HNbS<sub>2</sub>, substitutional Se impurity at the S site in a sheet, 1-in-18 replacement by HSE06 hybrid DFT -> cell parameter a 3.315 Å, height difference Δz between the highest and lowest atoms 3.418 Å, mean dopant–neighbour distance over the 6 closest atoms 2.609 Å, areal strain based on area per atom 0.286 %
Al<sub>2</sub>AsBi [I-42d, No. 122], (110) slab, 6.4 Å slab by r2SCAN meta-GGA -> valence band maximum below the vacuum level 4.9 eV
CCaFO<sub>3</sub>Rb [P-6m2, No. 187], (11-20) slab, 5.1 Å slab by GAM -> EA 1.5 eV
ScSe<sub>2</sub>Y [P-3m1, No. 164], neutral Sc on the Y site, 36-atom supercell, referenced to the pure elements by optB88-vdW (remark: doubtful: it includes the strain energy of another functional's geometry) -> formation enthalpy 0.3 eV
GaPbV<sub>4</sub> [P4/mmm, No. 123] by PET-OMAD-S (machine-learned potential) -> mean atomic volume 15 A^3/atom
Th3P4-type As<sub>4</sub>Pa<sub>3</sub>, neutral missing As atom, cell size N<sub>atoms</sub> = 28 by GGA-PBEsol -> density of electronic states g(E) within roughly 0.4 eV on either side of the Fermi level 1.789 states/eV per atom
Cu<sub>3</sub>Sr, (11-20) thin film, ~10 Å thick, outermost Cu replaced by Au by HSE06 hybrid DFT -> electron work function 3.3 eV
Ti3IrPdIn3 [P-6], Mn substituting for Ti, 1 in 9 by vdW-DF2 (remark: doubtful: it includes the strain energy of another functional's geometry) -> energy of substitution 0.9 eV
In<sub>4</sub>Rh<sub>3</sub> [R-3m, No. 166], (0001) slab, 21.7 Å slab by vdW-DF-cx (remark: doubtful: it includes the strain energy of another functional's geometry) -> specific surface energy 1.2 J/m2
SrAl4O7 [C2/c], Sc substituting for Al (site 2 of 2), 1 in 8 by r2SCAN meta-GGA -> energy of substitution -0.3 eV
In2SeS [P63mc] by MS-B86bl -> calculated smallest direct gap 0.941 eV
NbRh [P2<sub>1</sub>/m, No. 11], (010) slab, 9.1 Å slab by GGA-PBEsol -> density of electronic states g(E) within roughly 0.2 eV on either side of the Fermi level 1.141 states/eV per atom